Relaxed structures from a DFT study of an adlayer of C2H5 on Al/Cu-terminated η2-CuAl(001) (axes b < c < a)

They can include metastable forms and reference structures, such as a clean host or a free molecule. Learned potentials proposed many of the starting structures, and made any amorphous part.

A slab (Al60C6Cu55H15), relaxed in rev-vdW-DF2 with the first 80 atoms held:
136
Lattice="11.861 0 0 -5.7262 10.3872 0 0 0 30" pbc="T T F"
Al 3.222 1.439 6
Cu 5.719 1.651 6.026
Al -0.295 3.516 6
Cu 2.202 3.728 6.026
Al 8.048 5.594 6
Cu -1.315 5.806 6.026
Al 4.531 7.671 6
Cu 7.028 7.883 6.026
Al 1.013 9.749 6
Cu 3.511 9.961 6.026
Al 8.217 1.863 6.053
Al 4.699 3.94 6.053
Al 1.182 6.018 6.053
Al -2.335 8.095 6.053
Al 6.008 10.173 6.053
Cu 1.074 1.818 7.314
Cu 9.417 3.895 7.314
Cu 5.9 5.973 7.314
Cu 2.382 8.05 7.314
Cu -1.135 10.128 7.314
Cu 10.333 1.429 7.399
Cu 6.815 3.507 7.399
Cu 3.298 5.584 7.399
Cu -0.219 7.662 7.399
Cu -3.737 9.739 7.399
Al 5.745 1.694 8.638
Al 2.228 3.772 8.638
Al -1.29 5.849 8.638
Al 7.054 7.926 8.638
Al 3.536 10.004 8.638
Al 2.954 0.985 8.86
Al -0.563 3.063 8.86
Al 7.78 5.14 8.86
Al 4.263 7.217 8.86
Al 0.745 9.295 8.86
Al 0.163 0.276 9.083
Al 8.507 2.353 9.083
Al 4.989 4.431 9.083
Al 1.472 6.508 9.083
Al -2.046 8.586 9.083
Cu 7.436 0.541 10.321
Cu 3.919 2.618 10.321
Cu 0.401 4.696 10.321
Cu -3.116 6.773 10.321
Cu 5.227 8.851 10.321
Cu 4.834 0.152 10.406
Cu 1.317 2.229 10.406
Cu -2.201 4.307 10.406
Cu 6.143 6.384 10.406
Cu 2.625 8.462 10.406
Al 9.552 0.107 11.668
Cu 0.189 0.319 11.694
Al 2.686 0.531 11.72
Al 6.035 2.185 11.668
Cu 8.532 2.397 11.694
Al -0.832 2.608 11.72
Al 2.517 4.262 11.668
Cu 5.015 4.474 11.694
Al 7.512 4.686 11.72
Al -1 6.34 11.668
Cu 1.497 6.551 11.694
Al 3.995 6.763 11.72
Al -4.518 8.417 11.668
Cu -2.02 8.629 11.694
Al 0.477 8.841 11.72
Cu 7.404 0.486 12.982
Cu 3.886 2.564 12.982
Cu 0.369 4.641 12.982
Cu -3.148 6.718 12.982
Cu 5.195 8.796 12.982
Cu 4.802 0.097 13.067
Cu 1.284 2.175 13.067
Cu -2.233 4.252 13.067
Cu 6.111 6.33 13.067
Cu 2.593 8.407 13.067
Al 0.214 0.362 14.305
Al 8.557 2.44 14.305
Al 5.04 4.517 14.305
Al 1.523 6.595 14.305
Al -1.995 8.672 14.305
Al 5.791 1.769 14.53
Al 2.27 3.847 14.532
Al -1.289 5.867 14.624
Al 7.06 7.939 14.628
Al 3.551 10.011 14.627
Al 2.989 1.042 14.748
Al -0.504 3.086 14.721
Al 7.79 5.158 14.688
Al 4.273 7.235 14.689
Al 0.737 9.359 14.723
Cu 10.251 1.317 16.035
Cu -0.281 7.538 16.034
Cu -3.806 9.622 16.036
Cu 6.738 3.38 16.061
Cu 3.225 5.456 16.062
Cu 7.731 0.986 16.172
Cu 4.192 3.082 16.19
Cu 0.651 5.17 16.175
Cu -2.848 7.235 16.166
Cu 5.501 9.311 16.17
Al 0.586 1.01 17.093
Al 8.967 3.155 17.103
Al 5.474 5.252 17.083
Cu 7.896 5.344 17.149
Al 1.953 7.306 17.091
Al -1.61 9.309 17.099
Cu 3.057 1.161 17.25
Cu -0.465 3.252 17.201
Cu 4.384 7.421 17.151
Cu 0.862 9.474 17.205
Al 5.552 1.326 17.306
Al 1.998 3.426 17.311
Al -1.445 5.641 17.652
Al 6.936 7.72 17.662
Al 3.426 9.768 17.667
H 8.87 2.078 19.467
C -1.09 6.126 19.56
C 7.198 8.223 19.58
C 3.724 10.354 19.561
H 10.532 0.164 19.67
H 0.005 6.136 19.71
H -1.435 7.164 19.72
H -4.941 9.286 19.696
H -3.585 8.158 19.813
H 7.555 0.993 19.961
C 8.641 1.164 20.053
H 3.511 9.469 20.189
H 5.304 7.416 20.33
H -1.396 4.14 20.431
H 9.005 5.142 20.407
H 6.662 6.284 20.449
C 6.385 7.348 20.54
C -1.763 5.173 20.553
H 8.852 1.417 21.105
H -1.582 5.463 21.601
H 6.533 7.635 21.595

A slab (Al60C6Cu55H15), relaxed in rev-vdW-DF2 with the first 80 atoms held:
136
Lattice="11.861 0 0 -5.7262 10.3872 0 0 0 30" pbc="T T F"
Al 3.222 1.439 6
Cu 5.719 1.651 6.026
Al -0.295 3.516 6
Cu 2.202 3.728 6.026
Al 8.048 5.594 6
Cu -1.315 5.806 6.026
Al 4.531 7.671 6
Cu 7.028 7.883 6.026
Al 1.013 9.749 6
Cu 3.511 9.961 6.026
Al 8.217 1.863 6.053
Al 4.699 3.94 6.053
Al 1.182 6.018 6.053
Al -2.335 8.095 6.053
Al 6.008 10.173 6.053
Cu 1.074 1.818 7.314
Cu 9.417 3.895 7.314
Cu 5.9 5.973 7.314
Cu 2.382 8.05 7.314
Cu -1.135 10.128 7.314
Cu 10.333 1.429 7.399
Cu 6.815 3.507 7.399
Cu 3.298 5.584 7.399
Cu -0.219 7.662 7.399
Cu -3.737 9.739 7.399
Al 5.745 1.694 8.638
Al 2.228 3.772 8.638
Al -1.29 5.849 8.638
Al 7.054 7.926 8.638
Al 3.536 10.004 8.638
Al 2.954 0.985 8.86
Al -0.563 3.063 8.86
Al 7.78 5.14 8.86
Al 4.263 7.217 8.86
Al 0.745 9.295 8.86
Al 0.163 0.276 9.083
Al 8.507 2.353 9.083
Al 4.989 4.431 9.083
Al 1.472 6.508 9.083
Al -2.046 8.586 9.083
Cu 7.436 0.541 10.321
Cu 3.919 2.618 10.321
Cu 0.401 4.696 10.321
Cu -3.116 6.773 10.321
Cu 5.227 8.851 10.321
Cu 4.834 0.152 10.406
Cu 1.317 2.229 10.406
Cu -2.201 4.307 10.406
Cu 6.143 6.384 10.406
Cu 2.625 8.462 10.406
Al 9.552 0.107 11.668
Cu 0.189 0.319 11.694
Al 2.686 0.531 11.72
Al 6.035 2.185 11.668
Cu 8.532 2.397 11.694
Al -0.832 2.608 11.72
Al 2.517 4.262 11.668
Cu 5.015 4.474 11.694
Al 7.512 4.686 11.72
Al -1 6.34 11.668
Cu 1.497 6.551 11.694
Al 3.995 6.763 11.72
Al -4.518 8.417 11.668
Cu -2.02 8.629 11.694
Al 0.477 8.841 11.72
Cu 7.404 0.486 12.982
Cu 3.886 2.564 12.982
Cu 0.369 4.641 12.982
Cu -3.148 6.718 12.982
Cu 5.195 8.796 12.982
Cu 4.802 0.097 13.067
Cu 1.284 2.175 13.067
Cu -2.233 4.252 13.067
Cu 6.111 6.33 13.067
Cu 2.593 8.407 13.067
Al 0.214 0.362 14.305
Al 8.557 2.44 14.305
Al 5.04 4.517 14.305
Al 1.523 6.595 14.305
Al -1.995 8.672 14.305
Al 5.791 1.768 14.531
Al 2.27 3.848 14.531
Al -1.29 5.865 14.626
Al 7.061 7.939 14.628
Al 3.551 10.011 14.626
Al 2.988 1.044 14.748
Al -0.504 3.086 14.721
Al 7.79 5.158 14.688
Al 4.274 7.234 14.689
Al 0.737 9.358 14.722
Cu 10.251 1.316 16.035
Cu -0.28 7.536 16.036
Cu -3.806 9.623 16.035
Cu 6.738 3.38 16.062
Cu 3.224 5.456 16.062
Cu 7.731 0.986 16.172
Cu 4.192 3.083 16.191
Cu 0.648 5.17 16.173
Cu -2.846 7.234 16.168
Cu 5.499 9.311 16.168
Al 0.585 1.01 17.095
Al 8.967 3.155 17.099
Al 5.473 5.253 17.084
Al 1.95 7.3 17.101
Al -1.608 9.31 17.095
Cu -0.465 3.252 17.201
Cu 7.897 5.344 17.15
Cu 4.383 7.421 17.151
Cu 0.863 9.473 17.202
Cu 3.057 1.161 17.251
Al 5.553 1.325 17.307
Al 1.996 3.426 17.307
Al -1.449 5.632 17.666
Al 6.933 7.723 17.659
Al 3.423 9.763 17.667
H 8.906 2.079 19.479
H 1.033 6.683 19.501
C -1.094 6.169 19.566
C 7.229 8.23 19.57
C 3.72 10.346 19.563
H 10.53 0.142 19.677
H -1.441 7.213 19.675
H -3.544 8.32 19.739
H -5.054 9.239 19.727
H 7.564 1.015 19.947
H 0.716 5.001 19.968
C 8.651 1.165 20.054
C 0.339 6.032 20.071
H -1.777 5.555 20.183
H 3.494 9.462 20.188
H 7.04 6.221 20.424
H 5.524 7.14 20.409
C 6.614 7.231 20.555
H 8.853 1.405 21.112
H 0.445 6.323 21.13
H 6.781 7.521 21.606

A slab (Al60C8Cu55H20), relaxed in rev-vdW-DF2 with the first 80 atoms held:
143
Lattice="11.861 0 0 -5.7262 10.3872 0 0 0 30" pbc="T T F"
Al 3.222 1.439 6
Cu 5.719 1.651 6.026
Al -0.295 3.516 6
Cu 2.202 3.728 6.026
Al 8.048 5.594 6
Cu -1.315 5.806 6.026
Al 4.531 7.671 6
Cu 7.028 7.883 6.026
Al 1.013 9.749 6
Cu 3.511 9.961 6.026
Al 8.217 1.863 6.053
Al 4.699 3.94 6.053
Al 1.182 6.018 6.053
Al -2.335 8.095 6.053
Al 6.008 10.173 6.053
Cu 1.074 1.818 7.314
Cu 9.417 3.895 7.314
Cu 5.9 5.973 7.314
Cu 2.382 8.05 7.314
Cu -1.135 10.128 7.314
Cu 10.333 1.429 7.399
Cu 6.815 3.507 7.399
Cu 3.298 5.584 7.399
Cu -0.219 7.662 7.399
Cu -3.737 9.739 7.399
Al 5.745 1.694 8.638
Al 2.228 3.772 8.638
Al -1.29 5.849 8.638
Al 7.054 7.926 8.638
Al 3.536 10.004 8.638
Al 2.954 0.985 8.86
Al -0.563 3.063 8.86
Al 7.78 5.14 8.86
Al 4.263 7.217 8.86
Al 0.745 9.295 8.86
Al 0.163 0.276 9.083
Al 8.507 2.353 9.083
Al 4.989 4.431 9.083
Al 1.472 6.508 9.083
Al -2.046 8.586 9.083
Cu 7.436 0.541 10.321
Cu 3.919 2.618 10.321
Cu 0.401 4.696 10.321
Cu -3.116 6.773 10.321
Cu 5.227 8.851 10.321
Cu 4.834 0.152 10.406
Cu 1.317 2.229 10.406
Cu -2.201 4.307 10.406
Cu 6.143 6.384 10.406
Cu 2.625 8.462 10.406
Al 9.552 0.107 11.668
Cu 0.189 0.319 11.694
Al 2.686 0.531 11.72
Al 6.035 2.185 11.668
Cu 8.532 2.397 11.694
Al -0.832 2.608 11.72
Al 2.517 4.262 11.668
Cu 5.015 4.474 11.694
Al 7.512 4.686 11.72
Al -1 6.34 11.668
Cu 1.497 6.551 11.694
Al 3.995 6.763 11.72
Al -4.518 8.417 11.668
Cu -2.02 8.629 11.694
Al 0.477 8.841 11.72
Cu 7.404 0.486 12.982
Cu 3.886 2.564 12.982
Cu 0.369 4.641 12.982
Cu -3.148 6.718 12.982
Cu 5.195 8.796 12.982
Cu 4.802 0.097 13.067
Cu 1.284 2.175 13.067
Cu -2.233 4.252 13.067
Cu 6.111 6.33 13.067
Cu 2.593 8.407 13.067
Al 0.214 0.362 14.305
Al 8.557 2.44 14.305
Al 5.04 4.517 14.305
Al 1.523 6.595 14.305
Al -1.995 8.672 14.305
Al 5.789 1.767 14.535
Al 2.229 3.792 14.629
Al -1.28 5.862 14.633
Al 7.061 7.939 14.632
Al 3.553 10.012 14.629
Al 3.005 1.008 14.709
Al -0.554 3.082 14.674
Al 7.793 5.163 14.688
Al 4.273 7.239 14.679
Al 0.74 9.355 14.714
Cu 10.26 1.312 16.028
Cu 3.233 5.464 16.037
Cu -0.281 7.543 16.035
Cu -3.81 9.624 16.034
Cu 6.743 3.384 16.054
Cu 7.737 1 16.185
Cu 4.176 3.101 16.18
Cu 0.69 5.184 16.197
Cu -2.838 7.241 16.184
Cu 5.517 9.334 16.196
Al 0.624 1.077 17.083
Al 8.994 3.17 17.065
Cu -0.436 3.273 17.125
Al 5.473 5.248 17.075
Cu 7.911 5.342 17.147
Al 1.957 7.309 17.082
Cu 4.395 7.426 17.136
Al -1.614 9.317 17.094
Cu 3.063 1.177 17.178
Cu 0.861 9.488 17.19
Al 5.539 1.35 17.308
Al 2.076 3.554 17.663
Al -1.407 5.647 17.669
Al 6.931 7.718 17.669
Al 3.427 9.774 17.666
H -2.492 8.643 19.549
H 11.551 0.328 19.574
H 10.479 1.739 19.618
C 2.434 3.852 19.614
H 4.601 4.173 19.57
C -1.072 5.968 19.621
H 1.037 6.569 19.56
C 7.259 8.051 19.62
C 3.69 10.21 19.606
H 3.652 5.674 19.66
H -0.091 7.929 19.696
H -3.616 10.008 19.686
H 8.471 0.263 19.972
C 10.599 0.708 19.993
H 2.474 2.829 20.033
C 3.69 4.627 20.007
H -0.903 4.953 20.03
C 0.08 6.888 20.02
H 7.418 7.04 20.041
C -3.446 8.968 20.012
H 1.536 4.324 20.05
H -2.018 6.319 20.069
H 6.313 8.415 20.059
H 3.776 9.223 20.098
H 10.743 0.772 21.086
H 3.848 4.652 21.099
H 0.251 6.906 21.11
H -3.267 8.988 21.101

A slab (Al60C8Cu55H20), relaxed in rev-vdW-DF2 with the first 80 atoms held:
143
Lattice="11.861 0 0 -5.7262 10.3872 0 0 0 30" pbc="T T F"
Al 3.222 1.439 6
Cu 5.719 1.651 6.026
Al -0.295 3.516 6
Cu 2.202 3.728 6.026
Al 8.048 5.594 6
Cu -1.315 5.806 6.026
Al 4.531 7.671 6
Cu 7.028 7.883 6.026
Al 1.013 9.749 6
Cu 3.511 9.961 6.026
Al 8.217 1.863 6.053
Al 4.699 3.94 6.053
Al 1.182 6.018 6.053
Al -2.335 8.095 6.053
Al 6.008 10.173 6.053
Cu 1.074 1.818 7.314
Cu 9.417 3.895 7.314
Cu 5.9 5.973 7.314
Cu 2.382 8.05 7.314
Cu -1.135 10.128 7.314
Cu 10.333 1.429 7.399
Cu 6.815 3.507 7.399
Cu 3.298 5.584 7.399
Cu -0.219 7.662 7.399
Cu -3.737 9.739 7.399
Al 5.745 1.694 8.638
Al 2.228 3.772 8.638
Al -1.29 5.849 8.638
Al 7.054 7.926 8.638
Al 3.536 10.004 8.638
Al 2.954 0.985 8.86
Al -0.563 3.063 8.86
Al 7.78 5.14 8.86
Al 4.263 7.217 8.86
Al 0.745 9.295 8.86
Al 0.163 0.276 9.083
Al 8.507 2.353 9.083
Al 4.989 4.431 9.083
Al 1.472 6.508 9.083
Al -2.046 8.586 9.083
Cu 7.436 0.541 10.321
Cu 3.919 2.618 10.321
Cu 0.401 4.696 10.321
Cu -3.116 6.773 10.321
Cu 5.227 8.851 10.321
Cu 4.834 0.152 10.406
Cu 1.317 2.229 10.406
Cu -2.201 4.307 10.406
Cu 6.143 6.384 10.406
Cu 2.625 8.462 10.406
Al 9.552 0.107 11.668
Cu 0.189 0.319 11.694
Al 2.686 0.531 11.72
Al 6.035 2.185 11.668
Cu 8.532 2.397 11.694
Al -0.832 2.608 11.72
Al 2.517 4.262 11.668
Cu 5.015 4.474 11.694
Al 7.512 4.686 11.72
Al -1 6.34 11.668
Cu 1.497 6.551 11.694
Al 3.995 6.763 11.72
Al -4.518 8.417 11.668
Cu -2.02 8.629 11.694
Al 0.477 8.841 11.72
Cu 7.404 0.486 12.982
Cu 3.886 2.564 12.982
Cu 0.369 4.641 12.982
Cu -3.148 6.718 12.982
Cu 5.195 8.796 12.982
Cu 4.802 0.097 13.067
Cu 1.284 2.175 13.067
Cu -2.233 4.252 13.067
Cu 6.111 6.33 13.067
Cu 2.593 8.407 13.067
Al 0.214 0.362 14.305
Al 8.557 2.44 14.305
Al 5.04 4.517 14.305
Al 1.523 6.595 14.305
Al -1.995 8.672 14.305
Al 5.791 1.772 14.529
Al 2.229 3.791 14.627
Al -1.281 5.862 14.629
Al 7.062 7.939 14.629
Al 3.552 10.014 14.626
Al 3.01 1.011 14.72
Al -0.55 3.084 14.682
Al 7.792 5.16 14.688
Al 4.275 7.239 14.683
Al 0.74 9.357 14.721
Cu 10.26 1.314 16.029
Cu 3.235 5.463 16.03
Cu -0.281 7.54 16.034
Cu -3.811 9.626 16.032
Cu 6.742 3.381 16.059
Cu 7.73 0.989 16.171
Cu 4.171 3.091 16.17
Cu 0.681 5.169 16.177
Cu -2.843 7.233 16.164
Cu 5.508 9.323 16.175
Al 0.627 1.08 17.085
Al 8.986 3.16 17.091
Cu -0.442 3.269 17.144
Al 5.467 5.239 17.092
Cu 7.902 5.341 17.15
Al 1.957 7.302 17.084
Cu 4.391 7.421 17.146
Al -1.613 9.316 17.092
Cu 3.063 1.173 17.202
Cu 0.861 9.479 17.203
Al 5.543 1.35 17.306
Al 2.078 3.561 17.664
Al -1.416 5.644 17.659
Al 6.936 7.719 17.657
Al 3.428 9.769 17.663
H 8.843 2.075 19.455
H 4.575 4.636 19.451
H 10.545 0.196 19.645
C 2.452 4.105 19.558
C -1.085 6.099 19.578
C 7.232 8.223 19.569
C 3.739 10.363 19.553
H 2.094 5.145 19.67
H -0.014 6.35 19.686
H -3.541 8.327 19.734
H -5.063 9.226 19.732
H -1.644 7.02 19.823
H 4.279 2.956 19.945
H 7.557 0.968 19.977
C 3.895 3.986 20.04
C 8.64 1.16 20.05
H 1.788 3.485 20.188
H 3.555 9.476 20.187
H -0.916 4.037 20.302
H 7.056 6.203 20.404
H 5.54 7.121 20.419
H -2.544 4.719 20.455
C -1.471 4.963 20.532
C 6.632 7.211 20.552
H 8.864 1.424 21.098
H 4.018 4.294 21.092
H -1.268 5.215 21.586
H 6.812 7.491 21.603

A slab (Al60C8Cu55H20), relaxed in rev-vdW-DF2 with the first 80 atoms held:
143
Lattice="11.861 0 0 -5.7262 10.3872 0 0 0 30" pbc="T T F"
Al 3.222 1.439 6
Cu 5.719 1.651 6.026
Al -0.295 3.516 6
Cu 2.202 3.728 6.026
Al 8.048 5.594 6
Cu -1.315 5.806 6.026
Al 4.531 7.671 6
Cu 7.028 7.883 6.026
Al 1.013 9.749 6
Cu 3.511 9.961 6.026
Al 8.217 1.863 6.053
Al 4.699 3.94 6.053
Al 1.182 6.018 6.053
Al -2.335 8.095 6.053
Al 6.008 10.173 6.053
Cu 1.074 1.818 7.314
Cu 9.417 3.895 7.314
Cu 5.9 5.973 7.314
Cu 2.382 8.05 7.314
Cu -1.135 10.128 7.314
Cu 10.333 1.429 7.399
Cu 6.815 3.507 7.399
Cu 3.298 5.584 7.399
Cu -0.219 7.662 7.399
Cu -3.737 9.739 7.399
Al 5.745 1.694 8.638
Al 2.228 3.772 8.638
Al -1.29 5.849 8.638
Al 7.054 7.926 8.638
Al 3.536 10.004 8.638
Al 2.954 0.985 8.86
Al -0.563 3.063 8.86
Al 7.78 5.14 8.86
Al 4.263 7.217 8.86
Al 0.745 9.295 8.86
Al 0.163 0.276 9.083
Al 8.507 2.353 9.083
Al 4.989 4.431 9.083
Al 1.472 6.508 9.083
Al -2.046 8.586 9.083
Cu 7.436 0.541 10.321
Cu 3.919 2.618 10.321
Cu 0.401 4.696 10.321
Cu -3.116 6.773 10.321
Cu 5.227 8.851 10.321
Cu 4.834 0.152 10.406
Cu 1.317 2.229 10.406
Cu -2.201 4.307 10.406
Cu 6.143 6.384 10.406
Cu 2.625 8.462 10.406
Al 9.552 0.107 11.668
Cu 0.189 0.319 11.694
Al 2.686 0.531 11.72
Al 6.035 2.185 11.668
Cu 8.532 2.397 11.694
Al -0.832 2.608 11.72
Al 2.517 4.262 11.668
Cu 5.015 4.474 11.694
Al 7.512 4.686 11.72
Al -1 6.34 11.668
Cu 1.497 6.551 11.694
Al 3.995 6.763 11.72
Al -4.518 8.417 11.668
Cu -2.02 8.629 11.694
Al 0.477 8.841 11.72
Cu 7.404 0.486 12.982
Cu 3.886 2.564 12.982
Cu 0.369 4.641 12.982
Cu -3.148 6.718 12.982
Cu 5.195 8.796 12.982
Cu 4.802 0.097 13.067
Cu 1.284 2.175 13.067
Cu -2.233 4.252 13.067
Cu 6.111 6.33 13.067
Cu 2.593 8.407 13.067
Al 0.214 0.362 14.305
Al 8.557 2.44 14.305
Al 5.04 4.517 14.305
Al 1.523 6.595 14.305
Al -1.995 8.672 14.305
Al 5.791 1.768 14.534
Al 2.229 3.79 14.626
Al -1.286 5.862 14.63
Al 7.059 7.943 14.63
Al 3.556 10.017 14.627
Al 3.009 1.008 14.716
Al -0.551 3.082 14.682
Al 7.792 5.163 14.69
Al 4.277 7.241 14.682
Al 0.744 9.355 14.717
Cu 10.258 1.314 16.039
Cu 3.232 5.465 16.026
Cu -0.283 7.542 16.028
Cu -3.814 9.627 16.037
Cu 6.744 3.383 16.057
Cu 7.734 0.995 16.183
Cu 4.176 3.098 16.172
Cu 0.679 5.174 16.172
Cu -2.846 7.238 16.17
Cu 5.514 9.333 16.199
Al 0.625 1.082 17.093
Al 8.989 3.167 17.087
Cu -0.442 3.275 17.142
Al 5.471 5.251 17.072
Al 1.951 7.302 17.081
Cu 4.382 7.426 17.14
Al -1.613 9.321 17.081
Cu 3.066 1.181 17.191
Cu 7.901 5.346 17.152
Cu 0.853 9.483 17.193
Al 5.544 1.356 17.313
Al 2.077 3.567 17.652
Al -1.409 5.646 17.658
Al 6.937 7.719 17.67
Al 3.423 9.771 17.666
H 10.311 1.757 19.643
H 8.541 1.909 19.583
C 2.442 4.081 19.551
C -1.147 6.192 19.565
C 7.107 8.153 19.619
C 3.53 10.225 19.615
H -5.233 10.294 19.583
H 3.537 4.164 19.674
H 2.034 5.097 19.708
H -1.541 7.22 19.676
H -3.499 9.947 19.683
H -0.062 6.256 19.764
C 9.371 1.309 20.007
H -3.974 7.49 20.034
C -4.489 9.6 20.024
H 4.367 9.645 20.043
H 2.608 9.789 20.042
H 6.151 7.804 20.056
H 0.766 2.988 20.446
H 8.953 5.17 20.38
H 2.295 2.094 20.459
H -1.416 4.224 20.487
C 1.856 3.1 20.57
C -1.822 5.245 20.563
H 9.338 1.462 21.099
H -4.533 9.753 21.116
H 2.034 3.422 21.61
H -1.689 5.573 21.608

A slab (Al60C8Cu55H20), relaxed in rev-vdW-DF2 with the first 80 atoms held:
143
Lattice="11.861 0 0 -5.7262 10.3872 0 0 0 30" pbc="T T F"
Al 3.222 1.439 6
Cu 5.719 1.651 6.026
Al -0.295 3.516 6
Cu 2.202 3.728 6.026
Al 8.048 5.594 6
Cu -1.315 5.806 6.026
Al 4.531 7.671 6
Cu 7.028 7.883 6.026
Al 1.013 9.749 6
Cu 3.511 9.961 6.026
Al 8.217 1.863 6.053
Al 4.699 3.94 6.053
Al 1.182 6.018 6.053
Al -2.335 8.095 6.053
Al 6.008 10.173 6.053
Cu 1.074 1.818 7.314
Cu 9.417 3.895 7.314
Cu 5.9 5.973 7.314
Cu 2.382 8.05 7.314
Cu -1.135 10.128 7.314
Cu 10.333 1.429 7.399
Cu 6.815 3.507 7.399
Cu 3.298 5.584 7.399
Cu -0.219 7.662 7.399
Cu -3.737 9.739 7.399
Al 5.745 1.694 8.638
Al 2.228 3.772 8.638
Al -1.29 5.849 8.638
Al 7.054 7.926 8.638
Al 3.536 10.004 8.638
Al 2.954 0.985 8.86
Al -0.563 3.063 8.86
Al 7.78 5.14 8.86
Al 4.263 7.217 8.86
Al 0.745 9.295 8.86
Al 0.163 0.276 9.083
Al 8.507 2.353 9.083
Al 4.989 4.431 9.083
Al 1.472 6.508 9.083
Al -2.046 8.586 9.083
Cu 7.436 0.541 10.321
Cu 3.919 2.618 10.321
Cu 0.401 4.696 10.321
Cu -3.116 6.773 10.321
Cu 5.227 8.851 10.321
Cu 4.834 0.152 10.406
Cu 1.317 2.229 10.406
Cu -2.201 4.307 10.406
Cu 6.143 6.384 10.406
Cu 2.625 8.462 10.406
Al 9.552 0.107 11.668
Cu 0.189 0.319 11.694
Al 2.686 0.531 11.72
Al 6.035 2.185 11.668
Cu 8.532 2.397 11.694
Al -0.832 2.608 11.72
Al 2.517 4.262 11.668
Cu 5.015 4.474 11.694
Al 7.512 4.686 11.72
Al -1 6.34 11.668
Cu 1.497 6.551 11.694
Al 3.995 6.763 11.72
Al -4.518 8.417 11.668
Cu -2.02 8.629 11.694
Al 0.477 8.841 11.72
Cu 7.404 0.486 12.982
Cu 3.886 2.564 12.982
Cu 0.369 4.641 12.982
Cu -3.148 6.718 12.982
Cu 5.195 8.796 12.982
Cu 4.802 0.097 13.067
Cu 1.284 2.175 13.067
Cu -2.233 4.252 13.067
Cu 6.111 6.33 13.067
Cu 2.593 8.407 13.067
Al 0.214 0.362 14.305
Al 8.557 2.44 14.305
Al 5.04 4.517 14.305
Al 1.523 6.595 14.305
Al -1.995 8.672 14.305
Al 5.79 1.771 14.531
Al 2.232 3.792 14.624
Al -1.283 5.863 14.629
Al 7.061 7.94 14.629
Al 3.552 10.014 14.626
Al 3.011 1.01 14.721
Al -0.549 3.084 14.681
Al 7.791 5.161 14.689
Al 4.275 7.239 14.684
Al 0.742 9.355 14.72
Cu 10.257 1.315 16.028
Cu 3.231 5.465 16.031
Cu -0.282 7.542 16.032
Cu -3.813 9.626 16.034
Cu 6.741 3.382 16.06
Cu 7.727 0.99 16.169
Cu 4.173 3.094 16.176
Cu 0.678 5.171 16.172
Cu -2.844 7.234 16.166
Cu 5.507 9.324 16.177
Al 0.623 1.084 17.084
Al 8.982 3.16 17.091
Cu -0.451 3.273 17.141
Al 5.466 5.247 17.083
Al 1.949 7.301 17.09
Cu 4.382 7.426 17.146
Al -1.615 9.318 17.091
Cu 3.06 1.174 17.201
Cu 7.898 5.344 17.15
Cu 0.858 9.481 17.201
Al 5.542 1.35 17.309
Al 2.078 3.567 17.647
Al -1.411 5.641 17.659
Al 6.937 7.721 17.659
Al 3.425 9.775 17.665
H 8.98 2.115 19.434
C 2.393 4.04 19.564
C -1.148 6.159 19.573
C 7.168 8.223 19.582
C 3.722 10.366 19.558
H 10.537 0.121 19.684
H 2.128 5.104 19.701
H -1.384 7.235 19.669
H -4.9 9.305 19.675
H 3.478 3.961 19.764
H -0.075 6.057 19.819
H 7.602 1.105 19.919
H -3.632 8.086 19.856
C 8.693 1.22 20.025
H 3.453 9.5 20.19
H 0.514 3.216 20.333
H 8.783 5.415 20.3
H 5.195 7.553 20.261
H 1.881 2.094 20.43
C 1.598 3.155 20.53
H -1.748 4.261 20.488
C -2.004 5.332 20.538
H 6.467 6.337 20.454
C 6.259 7.418 20.517
H 8.903 1.475 21.077
H 1.755 3.439 21.584
H -1.877 5.648 21.587
H 6.381 7.712 21.573
